- amorphous SiO2 with 4.1 OH per nm², reaction HexSH → C6H13S* + H* (by S-H scission, opening one of the surface's Si-O bonds; HexSH = hexanethiol), 1.45 nm² cell, gas at 10 Pa: transition-state theory on r²SCAN+rVV10 (remark: this method missed its lab check on sticking probabilities; a lower path may exist; one patch of a glass that a learned potential made; the saddle covers only part of the step; the slab has a lower form; with estimated vibrations) log10(ν / s⁻¹) of the reaction out of the adsorbed state at 250 °C 12.3, log10 of the first-order rate constant for reaction of the adsorbed species, in s⁻¹, at 250 °C -4.0
- the reaction CpH* → (Cp)* + H* on Ir(211): RPBE//rev-vdW-DF2 (remark: not checked against measurements) ΔrE for separately adsorbed species -0.13 eV
- wurtzite Al0.67Sc0.33N:Be (18.8% of cation sites) with compensating N vacancies (6.25% of N sites), 0 GPa, Al23Sc16Be9N45 quasirandom supercell, single configuration, one polar domain: DFT (r2SCAN) (remark: not checked against measurements) elastic modulus C11 253 GPa, elastic modulus C12 136 GPa, elastic modulus C13 116 GPa, elastic modulus C33 173 GPa, elastic modulus C44 99 GPa
- amorphous indium gallium zinc oxide with an atomic ratio of In:Ga:Zn = 1:1:2, O atom (neighbours Ga at 1.80 Å (which has 4 O), Ga at 2.06 Å (6 O), In at 2.11 Å (5 O); 3.51 Å from the defect) at an O vacancy (charge 0; the missing O was bonded to 1 In, 1 Ga and 2 Zn; nearest metals Zn at 1.6 Å, Zn at 1.7 Å, In at 2.1 Å, Ga at 2.9 Å and Ga at 3.7 Å), convolved with a 1 eV broadening function, energies calibrated on the observed peak of ZnO: r²SCAN with a full core hole (remark: such values missed their lab check; a learned potential made the glass; includes a lasting rearrangement of the glass) oxygen K-edge XAS onset (0.25 Mb cross-section threshold) 531.77 eV, O K-edge XAS intensity-weighted average energy (IWAE, 528–548 eV) 538.74 eV, O K-edge XANES peak energy (peak 1 of 4) 533.4 eV, O K-edge NEXAFS peak energy (2nd peak out of 4) 535.4 eV, photon energy at the 3rd of 4 O K-edge absorption maxima 539.9 eV, photon energy of the 4th of 4 absorption maxima at the oxygen K edge 546.7 eV
- diamond cubic silicon, Sn–N defect pair (Sn_Si–N_i), charge 0, Cs symmetry, local vibrational mode: the 3rd highest of 3, mostly of atoms other than the defect's N: HSE06 at r²SCAN's lattice harmonic frequency calculated in the 64-atom host supercell with one k-point 551 cm⁻¹
- pseudomorphic Nb on V(100): DFT (PBEsol) (remark: the same calculation in r2SCAN+rVV10 missed its lab check on wetting; the program warned about an electronic state) Eb(1 ML) = (E_slab + N E_atom − EML/slab)/N 7.80 eV
- transition state of the gas-phase reaction Hf(CH3)2Cp2 + C6H5OH → Hf(OC6H5)(CH3)2Cp + CpH, singlet path; second reactant: a molecular model of a phenolic hydroxyl; surface modeled: an oxidised carbon mask, or a resist: ωB97X-D3(BJ) H-C distance (forming bond) 1.40 Å, MBO(H···C) for the bond being formed 0.47
- low-density amorphous structure of InGaZnO4 at 4.75 grams per cubic centimetre, O atom (bonded to 3 In and 1 Zn at 2.04 to 2.31 Å), defect-free, melt-quenched sample 7: r²SCAN with semicore states (remark: such values missed their lab check; a learned potential made the glass) ¹⁷O quadrupole coupling C_Q (eQV_zz/h) 4.49 MHz
- the reaction SiCl2CH2CHCH2* → SiClCH2CHCH2* + Cl* on Ni/Si-terminated NiSi(111): harmonic transition-state theory on optB88-vdW//rev-vdW-DF2 (remark: the same calculation in rev-vdW-DF2 missed its lab check on barriers; the surface itself rearranges) log10(k_rev/s⁻¹) at 300 °C, per site at unit coverages 7.0
- amorphous indium gallium zinc oxide with an atomic ratio of In:Ga:Zn = 2:1:1, O atom (bonded to 3 In and 1 Ga at 1.92 to 2.42 Å), defect-free, melt-quenched sample 2: r²SCAN with semicore states (remark: such values missed their lab check; a learned potential made the glass) ¹⁷O quadrupole coupling C_Q (eQV_zz/h) 1.36 MHz
- polar orthorhombic (Pca21) Hf0.5Zr0.5O2 with Ce on 6.25% of the cation sites, biaxially strained (-2%) (111) film, single Hf15Zr15Ce2O64 SQS, coherent polarization reversal, O-crossing path through Pbcm (cation planes traversed): r²SCAN+rVV10 anion switching displacement relative to the cations (mean) 0.677 Å, average dynamical charge per anion along the switching path -2.04 e
- Al3Ni [Pnma], randomly placed Ni atoms on Al sites, 6.2 per 100 lattice sites, or 8% of the Al sites, atoms at rest, averaged over directions: PBEsol + Kubo-Greenwood (remark: not checked against measurements; the lattice partly rebuilt itself on relaxing; a cell changed shape, which a film might not allow) ρ0 59.5 micro-ohm cm, residual resistivity per unit defect concentration 9.5 μΩ cm per % of sites
- HfMo2 [P63/mmc], r2SCAN structure: DFT (PBEsol) ρ₀λ product along a (constant mean free path approximation) 13.8 ×10⁻¹⁶ Ω m², resistivity–mean free path product for transport along c, constant-λ approximation 16.9 ×10⁻¹⁶ Ω m², ρλ (constant λ, from direction-averaged σ) 14.7 ×10⁻¹⁶ Ω m²
- O2 molecule at an interstitial site in amorphous InGaZnO with an In:Ga:Zn ratio of 1:3:6, averaged over sites neighbouring voids: DD-PBE0 (remark: a learned potential made the glass; not checked against measurements, and a related check on crystals missed) (2−/0) defect level below the bottom of the conduction band 1.18 eV, (1−/0) defect level below the bottom of the conduction band 1.21 eV, (2−/1−) defect level below the bottom of the conduction band 1.16 eV
- YAG (YAG), W substitutional on Al, Wyckoff 16a site, 6-fold coordinated by O, mean neighbour distance 1.92 Å: DFT (r2SCAN) (remark: the spin is unsure) number of unpaired electrons in the +3 charge state 0.0, number of unpaired electrons in the +2 charge state 1, number of unpaired electrons in the +1 charge state 2, number of unpaired electrons in the 0 charge state 3, number of unpaired electrons in the -1 charge state 2, μ_W in the PAW sphere at defect charge state q = +2 0.84 μB
- hydroxylated monoclinic HfO2(-111) slab carrying 2.3 bridging and 2.3 terminal OH groups per square nanometer, band of the skeletal bend at C bonded to C and three F (mixed with the skeletal bend at Hf bonded to seven O; skeletal bend at C bonded to C and two O; the 4th highest in wavenumber of 4 such; one mode per cell) at the reacting site after the step OH* + CF3COOH → O2CCF3* + H2O, 1.3 nm² supercell: rev-vdW-DF2 (remark: not checked against measurements; the product may have lower forms) infrared intensity I⊥ (per cell, field perpendicular to the surface plane) 0.0 km/mol
- the reaction SiH3CH3* → CH3* + SiH3* on Sc/Si-terminated ScSi(010) (axes c < a < b): r²SCAN+rVV10//rev-vdW-DF2 (remark: the same calculation in rev-vdW-DF2 missed its lab check) ETS − EIS, with the adsorbed reactant as initial state 0.64 eV, ETS relative to the gas-phase reactant -0.54 eV
- gas-phase dissociative ionization e⁻ + Ga(tBu)2 → Ga(tBu)⁺ + tBu + 2 e⁻: B2GP-PLYP-D3(BJ)//ωB97X-D3(BJ) (remark: not checked against measurements) thermodynamic energy threshold E_thr at 0 K 7.80 eV
- the gas-phase dissociative electron attachment e⁻ + MoCl(PMe3)2 → Mo(PMe3)2 + Cl⁻: ωB97M-V//ωB97X-D3(BJ) (remark: not checked against measurements) thermodynamic energy threshold E_thr at 0 K 1.30 eV
- amorphous Ga-Zn-O with Ga:Zn = 1:5, Zn atom (neighbours O at 1.93, 1.98 and 2.00 Å; H at 1.68 Å; nearest metal Ga at 2.95 Å; 1.68 Å from the defect) at an O vacancy holding one H (charge 0; as H on metal; the missing O was bonded to 1 Ga and 3 Zn; nearest metals Ga at 1.6 Å, Zn at 2.0 Å, Zn at 2.1 Å, Zn at 2.8 Å and Ga at 3.2 Å): LAK on r²SCAN geometries (remark: a learned potential made the glass; this form is never the stable one in HSE06) s-projected atomic spin population (PAW sphere) 0.018 electrons, α minus β p-electron population in the atom's PAW sphere 0.026 electrons, on-site d spin population (PAW sphere) 0.011 electrons
- isolated Ni⁰–Te⁰ atom pair, ΔE = E_pair − ΣE_atom, lowest electronic state identified: scalar-relativistic PBE0 (remark: not checked against measurements) V(r = 2.2 Å) -2.528 eV
- anatase TiO2 [I41/amd], vanadium (V, which isn't a vacancy) on Ti's site: DD-RSH-CAM (remark: this method missed its lab check) maximum stable charge state 1 e, lowest stable defect charge state -1 e
- delta-titanium nitride, Mo substitutional on Ti: DFT (r2SCAN) (remark: not checked against measurements) relaxation volume 1.1 Å^3, slope of the defect formation energy versus biaxial strain in the (001) plane (tensile positive) -31 meV/%, strain derivative of the defect formation energy under uniaxial tension along [100] -13 meV/%
- polar o-ZrO2 co-doped on the cation sublattice with La (6.25%) and Mo (3.12%), fully relaxed, one Zr29La2MoO64 special quasirandom structure (SQS), single-domain, x_1 along the long axis and x_3 along P, with P referenced to fluorite: DFT (PBEsol) (remark: not checked against measurements) piezoelectric modulus e33 -1.98 C/m², piezoelectric modulus e31 -2.34 C/m², piezoelectric modulus e32 -2.01 C/m², piezoelectric modulus e15 -0.31 C/m², piezoelectric modulus e24 0.75 C/m²
- clean W(110) surface, MoOCl4 adsorbed on a full inhibitor layer of 3-hexyne (bound by hexyne → C6H9* + ½ H2; 3.4 per nm²), less one molecule per cell,, 1.48 nm² surface unit cell: transition-state theory on rev-vdW-DF2//r²SCAN+rVV10 (remark: not checked against measurements; with estimated vibrations) activation energy of non-dissociative desorption at 400 °C (Arrhenius) 2.67 eV, lg(k_des/s⁻¹), molecular desorption, T = 250 °C -7.8, lg(k_des/s⁻¹), molecular desorption, T = 400 °C -2.0, lg(k_des/s⁻¹), molecular desorption, T = 550 °C 1.6
- diamond (carbon), B–vacancy defect pair (B_C–Vac_C), charge -1, spin 1, about C3v symmetry, nucleus: C with 4 C at 1.54 to 1.56 Å, 2.46 Å from the atom with the most spin, mean of 3 alike: r²SCAN on HSE06 geometries (remark: in a test radical the isotropic part was over 25% off the all-electron value) isotropic ¹³C hyperfine coupling constant 14.9 MHz, ¹³C anisotropic hyperfine parameter b (A∥ = a + 2b) 2.00 MHz
- the reaction Al(CH3CH(CH2)CH3)3F* + TiF3* → Al(CH3CH(CH2)CH3)2F* + Ti(CH3CH(CH2)CH3)F3* on Al-terminated Al3Ti(110): harmonic transition-state theory on RPBE//rev-vdW-DF2 (remark: the barrier may be too low, as DFT didn't follow the whole path) log10 of the forward rate coefficient in s⁻¹ per surface site at 200 °C, for unit coverages of the reactants 6.8, log10 of the forward rate coefficient in s⁻¹ per surface site at 300 °C, for unit coverages of the reactants 7.8, log10 of the forward rate coefficient in s⁻¹ per surface site at 400 °C, for unit coverages of the reactants 8.5, log10(k_rev/s⁻¹) at 300 °C, per site at unit coverages 3.8
- gaseous ZrCpH3: PBE0-D3(BJ) dipole moment μ 1.53 D, HOMO level -7.66 eV, calculated ΔE_HOMO-LUMO 6.00 eV, E_ZPE 267.6 kJ/mol, entropy at 298 K and standard pressure 350 J/(mol K), harmonic ν̃ of the most intense IR band 1614 cm⁻¹
- clean Ge(001)-2x1, reaction SiH2Cl2(g) → SiHCl2* + H* (dissociative adsorption; SiHCl2 goes to the Sn atom and H to the Ge atom) at neighbouring atoms of two dimers in one row (bare Ge and bare Sn), surface cell area 2.56 nm²: HSE06-D3(BJ)//r²SCAN+rVV10 (remark: not checked against measurements) adsorption energy of the reactant before it reacts (negative values mean binding) -0.56 eV, reaction energy ΔE, separated reactants → product -1.14 eV
- gaseous GeCl3(NSi2H6), name: trichloro(disilylamino)germane: binary-encounter-Bethe (BEB) theory on Hartree-Fock orbitals with an ωB97M-V threshold (remark: not checked against measurements) peak electron-impact TICS 20.7 Å², electron energy at the ionization cross section maximum 70 eV
- O⁻ production by DEA to gas-phase ReOBr with ReBr as the neutral fragment: B2GP-PLYP-D3(BJ)//ωB97X-D3(BJ) (remark: not checked against measurements; includes a large, rough spin-orbit shift; a ground state's spin is unsure) thermodynamic energy threshold E_thr at 0 K 5.69 eV
- Ta(C2H5)I4···Zn(C2H5)I product complex formed by gas-phase ligand exchange between TaI5 and Zn(C2H5)2, multiplicity = 1: ωB97M-V//ωB97X-D3(BJ) (remark: not checked against measurements) relative enthalpy at 298 K (vs. separated reactants) -128.9 kJ/mol